{"compound": "reaction CF3CH=CHF(g) + e⁻ → CHFCHCF2⁺(g) + F(g) + 2e⁻", "system": "parent molecule: (E)-1,3,3,3-tetrafluoropropene", "method": "PBE0-D3(BJ)//ωB97X-D3(BJ)", "reaction threshold energy from thermochemistry at 0 K [eV]": 12.35}
{"compound": "gas-phase ion-pair formation e⁻ + Ti(OtBu)3 → Ti(OtBu)2⁺ + OtBu⁻ + e⁻", "method": "PBE0-D3(BJ)//ωB97X-D3(BJ)", "remark": "not checked against measurements", "reaction threshold energy from thermochemistry at 0 K [eV]": 9.01}
{"compound": "electron-impact cracking of RuF2(CO)4 gas to RuF(CO)4⁺ + F + 2e⁻", "method": "PBE0-D3(BJ)//ωB97X-D3(BJ)", "remark": "not checked against measurements", "reaction threshold energy from thermochemistry at 0 K [eV]": 11.38}
{"compound": "dissociative electron ionisation of an isolated BCl2 molecule giving neutral BCl, Cl⁺ and 2 outgoing electrons", "method": "ωB97M-V//ωB97X-D3(BJ)", "remark": "not checked against measurements", "reaction threshold energy from thermochemistry at 0 K [eV]": 16.37}
{"compound": "the gas-phase dissociative ionization e⁻ + Hf(NEtMe)3 → Hf(NEtMe)2⁺ (rearranged) + NEtMe + 2 e⁻", "method": "ωB97M-V//ωB97X-D3(BJ)", "remark": "not checked against measurements", "reaction threshold energy from thermochemistry at 0 K [eV]": 9.09}
{"compound": "the gas-phase dissociative ionization e⁻ + Cu(OMe) → Cu⁺ + OCH3 + 2 e⁻", "method": "B2GP-PLYP-D3(BJ)//ωB97X-D3(BJ)", "remark": "not checked against measurements", "reaction threshold energy from thermochemistry at 0 K [eV]": 10.33}
{"compound": "the gas-phase dissociative ionization e⁻ + Si(GeH3)Cl3 → SiCl3⁺ + GeH3 + 2 e⁻", "method": "B2GP-PLYP-D3(BJ)//ωB97X-D3(BJ)", "remark": "not checked against measurements", "reaction threshold energy from thermochemistry at 0 K [eV]": 11.02}
{"compound": "gas-phase ion-pair formation e⁻ + SiMe3(StBu) → SiMe2(StBu)⁺ + CH3⁻ + e⁻", "method": "PBE0-D3(BJ)//ωB97X-D3(BJ)", "remark": "not checked against measurements", "reaction threshold energy from thermochemistry at 0 K [eV]": 9.59}
{"compound": "gas-phase dissociative electron attachment e⁻ + GeH2(NMe2) → GeH(NMe2) + H⁻", "method": "PBE0-D3(BJ)//ωB97X-D3(BJ)", "remark": "not checked against measurements", "reaction threshold energy from thermochemistry at 0 K [eV]": 1.13}
{"compound": "the gas-phase ion-pair formation e⁻ + CBrI → CI⁺ + Br⁻ + e⁻", "method": "CCSD(T)//ωB97X-D3(BJ)", "remark": "not checked against measurements", "reaction threshold energy from thermochemistry at 0 K [eV]": 7.79}
{"compound": "ion-pair dissociation of gaseous CdCl into Cd⁺ and Cl⁻ by electron impact", "method": "r2SCAN-D4//ωB97X-D3(BJ)", "remark": "not checked against measurements", "reaction threshold energy from thermochemistry at 0 K [eV]": 7.41}
{"compound": "gas-phase dissociative electron attachment e⁻ + GeMeBr3 → GeBr3⁻ + CH3", "method": "r2SCAN-D4//ωB97X-D3(BJ)", "remark": "not checked against measurements", "reaction threshold energy from thermochemistry at 0 K [eV]": -0.84}